First-principles data

With MACE-MPA-0 (machine-learned potential), we obtain for La2Mn2O5 (space group Pbam) (remark: doubtful: it relaxed to a cell whose proportions differ from the given one's by over 8%; without LO-TO splitting) a top optical phonon of 469 cm⁻¹.

Calculations on Co2NiZr2 (space group Immm) with EAM (force field) (remark: without LO-TO splitting) yield a top optical phonon of 324 cm⁻¹.

With PET-OMat-S (machine-learned potential), we obtain for HfTa3W4 (space group P4/mmm) (remark: without LO-TO splitting) a top optical phonon of 182 cm⁻¹.

Calculations on Au5Co4 (space group I4/mmm) with SevenNet-0 (machine-learned potential) (remark: without LO-TO splitting) yield a top optical phonon of 206 cm⁻¹.

Calculations on L12 Pd3Ti with MEAM (force field) (remark: without LO-TO splitting) yield a top optical phonon of 260 cm⁻¹.

With Stillinger-Weber (force field), we obtain for a sheet of WMoS3Se (-1% uniaxial strain in its plane, at right angles to a shortest lattice vector) (remark: without LO-TO splitting) a top optical phonon of 490 cm⁻¹.

With MACE-MPA-0 (machine-learned potential), we obtain for AgBaHO (space group P4/nmm) (remark: without LO-TO splitting) a top optical phonon of 848 cm⁻¹.

Calculations on Br5IrTl2 (space group P4/mmm) with MACE-MPA-0 (machine-learned potential) (remark: without LO-TO splitting) yield a top optical phonon of 206 cm⁻¹.

Calculations on Al2AsSb (space group R-3m) with SOGGA (remark: without LO-TO splitting) yield a top optical phonon of 384 cm⁻¹.

Calculations on Au2LaSnZn (space group P4/nmm) with MACE-MPA-0 (machine-learned potential) (remark: doubtful: it relaxed to a cell whose proportions differ from the given one's by over 8%; without LO-TO splitting) yield a top optical phonon of 188 cm⁻¹.

Calculations on Ga4Ge3Sr (space group P4/mmm) with MACE-MPA-0 (machine-learned potential) (remark: doubtful: it relaxed to a cell whose proportions differ from the given one's by over 8%; without LO-TO splitting) yield a top optical phonon of 147 cm⁻¹.

With GGA-PBEsol, we obtain for Ta3MoC4 (space group R-3m) (remark: without LO-TO splitting) a top optical phonon of 690 cm⁻¹.

With GGA-PBEsol, we obtain for AlGaIn3N5 (space group Imm2) (remark: without LO-TO splitting) a top optical phonon of 669 cm⁻¹.

With MACE-MPA-0+D3(BJ) (machine-learned potential), we obtain for AgAl2CuS3Te (space group Cm) (remark: without LO-TO splitting) a top optical phonon of 410 cm⁻¹.

Calculations on Ca2CdSbBi (space group Cmc21) with MACE-MPA-0 (machine-learned potential) (remark: without LO-TO splitting) yield a top optical phonon of 212 cm⁻¹.

Calculations on Hg3Te4Zn (space group Amm2) with Stillinger-Weber (force field) (remark: without LO-TO splitting) yield a top optical phonon of 254 cm⁻¹.

Calculations on FeRuTaTl (space group F-43m) with optB88-vdW (remark: without LO-TO splitting) yield a top optical phonon of 216 cm⁻¹.

Calculations on B2Fe3Sc (space group P6/mmm) with r²SCAN (remark: doubtful; without LO-TO splitting) yield a top optical phonon of 667 cm⁻¹.

Calculations on Hg4SeTe4Zn (space group I-4m2) with GGA-PBEsol (remark: without LO-TO splitting) yield a top optical phonon of 176 cm⁻¹.

Calculations on hcp cadmium (space group P6_3/mmc) (pressure: 1.5 GPa) with optB88-vdW (remark: without LO-TO splitting) yield a top optical phonon of 143 cm⁻¹.

With r2SCAN+D3(BJ), we obtain for C4H4N6S2 (space group C2/c) (pressure: 2 GPa) (remark: without LO-TO splitting) a top optical phonon of 3265 cm⁻¹.

Calculations on F3Ga4P3 (space group Cm) with SevenNet-0 (machine-learned potential) (remark: without LO-TO splitting) yield a top optical phonon of 433 cm⁻¹.

Calculations on C2H12Ga2N2 (space group P2_1/c) with PET-OMat-S+D3(BJ) (machine-learned potential) (remark: without LO-TO splitting) yield a top optical phonon of 3347 cm⁻¹.

With PET-OMat-S+D3(BJ) (machine-learned potential), we obtain for half-Heusler BiNiY (-1% (001) biaxial strain) (remark: without LO-TO splitting) a top optical phonon of 194 cm⁻¹.